First-principles data

r2SCAN+rVV10 run on a rearranged form of fluorinated β-Ga2O3(010), with terminal F and bridging F, after adsorbing 0.7 HF per nm², 1.37 nm² cell (remark: a rebuilt layer, which a real surface needn't reach) finished: highest occupied level of the slab's upper half (relative to vacuum) = -9.47 eV, lowest unoccupied level of the slab's upper half (relative to vacuum) = -6.04 eV
HSE06//r2SCAN+rVV10 run on initially bare amorphous HfO2, after replacing 2.5 O per nm² by 2 Br each, 1.20 nm² cell (remark: a rebuilt layer, which a real surface needn't reach; one patch of a glass that a learned potential made) finished: highest occupied level of the slab's upper half (relative to vacuum) = -7.42 eV, lowest unoccupied level of the slab's upper half (relative to vacuum) = -2.96 eV
HSE06//r2SCAN+rVV10 run on structurally rearranged OH-functionalized amorphous SiO₂ surface following OH-to-F ligand exchange at 4.1 nm⁻², 1.45 nm² cell (remark: a rebuilt layer, which a real surface needn't reach; one patch of a glass that a learned potential made) finished: highest occupied level of the slab's upper half (relative to vacuum) = -10.06 eV, lowest unoccupied level of the slab's upper half (relative to vacuum) = -1.75 eV
r2SCAN+rVV10 run on initially bare Si0.5Ge0.5(100), with buckled dimers (p(2×2)), after adsorbing 6.5 HF per nm², 1.23 nm² cell (remark: a rebuilt layer, which a real surface needn't reach; one random arrangement of the alloy; this method missed its lab check on level shifts) finished: highest occupied level of the slab's upper half (relative to vacuum) = -5.90 eV, lowest unoccupied level of the slab's upper half (relative to vacuum) = -4.30 eV
HSE06//r2SCAN+rVV10 run on originally pristine, bare β-phase Si₃N₄(10-10) surface with 3 O in place of 2 N at each of 4.5 locations per square nanometer, 1.32 nm² cell (remark: a rebuilt layer, which a real surface needn't reach; the slab may be too thin) finished: highest occupied level of the slab's upper half (relative to vacuum) = -7.65 eV, lowest unoccupied level of the slab's upper half (relative to vacuum) = -1.35 eV
HSE06//r2SCAN+rVV10 run on initially bare InP(110), after adsorbing 1.4 H per nm², 1.47 nm² cell (remark: r2SCAN+rVV10 missed its lab check on level shifts) finished: highest occupied level of the slab's upper half (relative to vacuum) = -5.18 eV, lowest unoccupied level of the slab's upper half (relative to vacuum) = -3.52 eV
HSE06//r2SCAN+rVV10 run on structurally rearranged OH-functionalized amorphous Al₂O₃ surface following OH-to-F ligand exchange at 3.6 nm⁻², 1.11 nm² cell (remark: a rebuilt layer, which a real surface needn't reach; one patch of a glass that a learned potential made) finished: highest occupied level of the slab's upper half (relative to vacuum) = -7.92 eV, lowest unoccupied level of the slab's upper half (relative to vacuum) = -1.86 eV
HSE06//r2SCAN+rVV10 run on initially bare MgO(100), after adsorbing 11.4 HF per nm², 1.41 nm² cell (remark: a rebuilt layer, which a real surface needn't reach) finished: highest occupied level of the slab's upper half (relative to vacuum) = -6.77 eV, lowest unoccupied level of the slab's upper half (relative to vacuum) = -1.00 eV
r2SCAN+rVV10 run on structurally rearranged OH-functionalized amorphous InGaZnO₄ surface following OH-to-F ligand exchange at 0.9 nm⁻², 1.16 nm² cell (remark: one patch of a glass that a learned potential made) finished: highest occupied level of the slab's upper half (relative to vacuum) = -6.37 eV, lowest unoccupied level of the slab's upper half (relative to vacuum) = -4.28 eV
HSE06//r2SCAN+rVV10 run on AlN(0001), with NH2 on three in four of the top Al atoms and NH3 on the rest, after replacing 3.0 NH2 per nm² by F, 1.00 nm² cell (remark: the polar slab has an unscreened field) finished: highest occupied level of the slab's upper half (relative to vacuum) = -6.05 eV, lowest unoccupied level of the slab's upper half (relative to vacuum) = -1.03 eV
HSE06//r2SCAN+rVV10 run on hydroxylated rutile SnO2(110), with 4.7 terminal OH and 4.7 bridging OH per nm², after replacing 2.3 OH per nm² by Cl, 1.29 nm² cell (remark: sensitive to the slab's thickness) finished: highest occupied level of the slab's upper half (relative to vacuum) = -8.27 eV, lowest unoccupied level of the slab's upper half (relative to vacuum) = -5.51 eV
r2SCAN+rVV10 run on fluorinated wurtzite-phase ZnO(0001) precovered with 5.6 F atoms/nm² in bridging positions, where 3.7 O atoms/nm² have each been exchanged for 2 more F atoms, 1.08 nm² cell (remark: the polar slab has an unscreened field) finished: highest occupied level of the slab's upper half (relative to vacuum) = -7.44 eV, lowest unoccupied level of the slab's upper half (relative to vacuum) = -5.75 eV
r2SCAN+rVV10 run on initially bare rutile TiO2(110), after adsorbing 0.9 HF per nm², 1.15 nm² cell (remark: sensitive to the slab's thickness) finished: highest occupied level of the slab's upper half (relative to vacuum) = -7.92 eV, lowest unoccupied level of the slab's upper half (relative to vacuum) = -5.24 eV
r2SCAN+rVV10 run on OH/H₂O-terminated GaN(0001) (3:1 ratio, one ligand on every top Ga), 1.05 nm² cell (remark: the polar slab has an unscreened field) finished: highest occupied level of the slab's upper half (relative to vacuum) = -6.54 eV, lowest unoccupied level of the slab's upper half (relative to vacuum) = -3.06 eV
r2SCAN+rVV10 run on partially F-substituted Si(100)-(2×1) with one OH and one H per dimer and all OH on the same side of the row, 2.5 OH nm⁻² exchanged for F, 1.18 nm² cell (remark: this method missed its lab check on level shifts) finished: highest occupied level of the slab's upper half (relative to vacuum) = -5.64 eV, lowest unoccupied level of the slab's upper half (relative to vacuum) = -4.31 eV
HSE06//r2SCAN+rVV10 run on 4H-SiC(0001), with one H on each top Si atom, after replacing 9.2 H per nm² by F, 0.98 nm² cell (remark: a rebuilt layer, which a real surface needn't reach; on the hexagonally stacked one of this polytype's two terraces; r2SCAN+rVV10 missed its lab check on level shifts) finished: highest occupied level of the slab's upper half (relative to vacuum) = -8.63 eV, lowest unoccupied level of the slab's upper half (relative to vacuum) = -5.25 eV
r2SCAN+rVV10 run on initially bare bixbyite Y₂O₃(111) surface after replacement of 1.5 O/nm² with Cl (2 Cl per O replaced), 1.94 nm² cell finished: highest occupied level of the slab's upper half (relative to vacuum) = -6.93 eV, lowest unoccupied level of the slab's upper half (relative to vacuum) = -2.36 eV